{"compound": "IrO2", "space_group": "No. 136", "system": "ε_[100] = +1%, uniaxial", "method": "HSE", "lowest q = 0 optical phonon frequency ν_opt (minus sign if imaginary) [cm-1]": 190.6}
{"compound": "In3B2P2As3", "space_group": "No. 160", "method": "r²SCAN", "lowest q = 0 optical phonon frequency ν_opt (minus sign if imaginary) [cm-1]": 35.14}
{"compound": "InGa2Al3Sb6", "space_group": "No. 156", "method": "MACE-MPA-0 (machine-learned potential)", "lowest q = 0 optical phonon frequency ν_opt (minus sign if imaginary) [cm-1]": 28.26}
{"compound": "BeGaAlSe4", "space_group": "I-4", "system": "+1.6% biaxial strain in the (001) plane, other dimensions held", "method": "PET-OMAD-S (machine-learned potential)", "lowest q = 0 optical phonon frequency ν_opt (minus sign if imaginary) [cm-1]": 88.91}
{"compound": "SrCaAu2Ga2", "space_group": "No. 164", "method": "GGA-PBEsol", "lowest q = 0 optical phonon frequency ν_opt (minus sign if imaginary) [cm-1]": 56.82}
{"compound": "In4AsPBi2", "space_group": "No. 82", "system": "(001)-plane biaxial strain: +1.5%", "method": "GGA-PBEsol", "lowest q = 0 optical phonon frequency ν_opt (minus sign if imaginary) [cm-1]": 31.52}
{"compound": "montroydite (HgO)", "space_group": "No. 62", "system": "under biaxial strain of +2% in the (001) plane, other dimensions fixed", "method": "rVV10", "lowest q = 0 optical phonon frequency ν_opt (minus sign if imaginary) [cm-1]": 36.53}
{"compound": "Mn3GaN", "space_group": "No. 221", "method": "HSE", "lowest q = 0 optical phonon frequency ν_opt (minus sign if imaginary) [cm-1]": 138.1}
{"compound": "CrRu2Zn", "space_group": "No. 225", "system": "pressurized to 10 GPa", "method": "r²SCAN", "lowest q = 0 optical phonon frequency ν_opt (minus sign if imaginary) [cm-1]": 105.9}
{"compound": "SnPbSi", "space_group": "No. 156", "method": "DFT-LDA", "lowest q = 0 optical phonon frequency ν_opt (minus sign if imaginary) [cm-1]": 28.15}
{"compound": "SrVF6", "space_group": "No. 166", "system": "(11-20)-plane biaxial strain: +2%", "method": "HSE", "lowest q = 0 optical phonon frequency ν_opt (minus sign if imaginary) [cm-1]": 25.21}
{"compound": "ordered HgS0.25Se0.75", "space_group": "No. 160", "method": "GGA-PBEsol", "lowest q = 0 optical phonon frequency ν_opt (minus sign if imaginary) [cm-1]": 18.48, "lattice thermal conductivity (κ_xx + κ_yy + κ_zz)/3 at 300 K [W/(m K)]": 0.915, "in-plane (⊥ c) lattice thermal conductivity at 300 K [W/(m K)]": 0.977, "average lattice thermal conductivity of the isotopically pure crystal at 300 K [W/(m K)]": 0.918}